crystal & symmetry & method & result & lab value \\
\hline
YAlBr6 & C2/c, monoclinic & HSE06 & computed least direct gap 4.54 eV & - \\
Cs2BaZn4Ga4Sb8O32 & P2, monoclinic & HSE06 & computed least direct gap 3.51 eV & - \\
Sr3LaZnRuO8 & Amm2, orthorhombic & HSE06 & computed least direct gap 2.64 eV & - \\
FeGaSiO5 & Pnma & HSE06 & computed least direct gap 3.98 eV & - \\
ordered BSe0.5S0.5 & R3m, rhombohedral & HSE06 & computed least direct gap 4.31 eV; density 3.22 g/cm³ & - \\
SbAsO4 & P2_1/m, monoclinic & HSE06 & computed least direct gap 4.94 eV; computed band gap with spin-orbit coupling 4.66 eV & - \\
GaCr2RhO6 & C2/c & HSE06 & computed least direct gap 3.68 eV; density 6.29 g/cm³; energy above competing phases 27 meV/atom & - \\
NaCl-type BaS & - & HSE06 & computed least direct gap 3.27 eV; computed band gap with spin-orbit coupling 3.08 eV; density 4.27 g/cm³; energy above competing phases -324 meV/atom & smallest direct gap = 3.94 eV (NaCl type, single crystal, 2 K, direct gap at X point), band gap = 3.81 eV (NaCl structure, 2 K, indirect, X-Gamma), density = 4.25 g/cm³ \\
beta-MnS & F-43m & HSE06 & computed least direct gap 3.51 eV; density 3.26 g/cm³; energy above competing phases -150 meV/atom & density = 3.27 g/cm³ (β, red, cubic) \\
TiBrCl & R3m, rhombohedral & HSE06+D3 & computed least direct gap 2.62 eV; density 3.83 g/cm³ & - \\
MgCdGe2N4 & Pc, monoclinic & HSE06 & computed least direct gap 3.25 eV; computed band gap with spin-orbit coupling 3.01 eV & - \\
Ba4Ga2O7 & P2_1/c, monoclinic & HSE06 & computed least direct gap 5.07 eV; computed band gap with spin-orbit coupling 5.04 eV & - \\
Tl8TiO6 & R-3, rhombohedral & HSE06 & computed least direct gap 1.77 eV & - \\
Na2VCl6 & P-3, trigonal & HSE06 & computed least direct gap 2.33 eV & - \\
HfSnO4 & Pmma, orthorhombic & HSE06 & computed least direct gap 3.13 eV; computed band gap with spin-orbit coupling 3.14 eV & - \\
Mg2CdTe3 & P4_2/mnm, tetragonal & HSE06 & computed least direct gap 2.79 eV; computed band gap with spin-orbit coupling 2.51 eV & - \\